First-principles data

r²SCAN with HSE06 band edges run on dolomite-type BaTiB2O6, point defect F_O (remark: further charges may be stable; The perfect crystal gains by a distortion that a defect or a carrier set off in another calculation, so it is probably unstable at 0 K, and these numbers are for the undistorted form) finished: unpaired electrons (charge +1) = 0.00, unpaired electrons (charge 0) = 1
r²SCAN with HSE06 band edges run on orthorhombic antiperovskite Ca3SiO (Pnma, orthorhombic), point defect O_Si (remark: further charges may be stable) finished: unpaired electrons (charge +1) = 1, unpaired electrons (charge 0) = 0.00
r²SCAN+rVV10 with HSE06 band edges run on As2SO6 (P21212, orthorhombic), point defect Al_As (remark: further charges may be stable) finished: zero phonon line (hole capture at charge -1) = 3.72 eV, relaxation energy (hole capture at charge -1) = 1.60 eV, mean phonon energy (hole capture at charge -1) = 53 meV, classical barrier to nonradiative capture (hole capture at charge -1) = 0.70 eV, emission peak if radiative (hole capture at charge -1) = 2.12 eV, emission width at 300 K (hole capture at charge -1) = 0.78 eV
r²SCAN with HSE06 band edges run on Sc2CaO4 (Cmcm, orthorhombic), point defect Ca_Sc, defect formation energy minimized over growth conditions (remark: further charges may be stable) finished: formation energy with Fermi level at valence band top (charge +1) = 2.58 eV, formation energy with Fermi level at valence band top (charge 0) = 1.80 eV, formation energy with Fermi level at valence band top (charge -1) = 2.65 eV
r2SCAN run on RhTi2 (I4/mmm, tetragonal), (001) surface, top layer half a plane of Rh, then Ti finished: outer atoms move out from slab middle (Rh) = -0.28 Å
r²SCAN+rVV10 with HSE06 band edges run on Cd4Te2SeS (I-42m, tetragonal), point defect H_i (remark: further charges may be stable) finished: transition level above valence band (+1/-1) = 1.30 eV, transition level below conduction band (+1/-1) = 0.08 eV
HSE06 run on PdKPS4 (P42/mnm, tetragonal), (112) surface, top layer S, then half a plane of P and 2 S, from the bulk band edges finished: ionization potential = 6.3 eV
r2SCAN run on Rh3LaB2 (P6/mmm, hexagonal), (10-11) surface, top layer half a plane of Rh, then B finished: surface energy = 1.4 J/m2
HSE06 run on ZnMg2SeS2 (Cmc21, orthorhombic), point defect H_i finished: transition level above valence band (+1/-1) = 2.27 eV, transition level below conduction band (+1/-1) = 1.54 eV
HSE06 run on rhombohedral perovskite AlLaO3, nearest-neighbor F_O–V_Al pair finished: net spin moment (charge -2) = 0 μB
r²SCAN+rVV10 run on BaAl2Te4 (P4/nbm), (100) surface, ending in 2 Te over BaAl2, from the bulk band edges finished: ionization potential = 5.7 eV
r²SCAN with HSE06 band edges run on wurtzite GaAs (P63mc, hexagonal), point defect Ga_i (remark: further charges may be stable) finished: transition level above valence band (+1/0) = 1.34 eV, transition level below conduction band (+1/0) = 0.01 eV
r²SCAN with HSE06 band edges run on UBa2Na2O2S4 (P-1, triclinic), point defect K_Ba, defect formation energy minimized over growth conditions (remark: further charges may be stable) finished: formation energy with Fermi level at valence band top (charge 0) = 0.75 eV, formation energy with Fermi level at valence band top (charge -1) = 1.47 eV
r²SCAN with HSE06 band edges run on β-NaFeO2-type ZnGeN2, point defect Cr_Zn finished: unpaired electrons (charge +2) = 2, unpaired electrons (charge +1) = 3, unpaired electrons (charge 0) = 4
r2SCAN run on A15 AlNb3 (Pm-3n, cubic), dilute As impurity (remark: it replaces Al; with a chemical potential of -1.05 eV for the replaced atom) finished: heat of solution from its element = -1.79 eV
r2SCAN run on UGd2S5 (Pnma, orthorhombic), (001) surface, top layer S, then S and 2 S, from the bulk band edges finished: ionization potential = 5.2 eV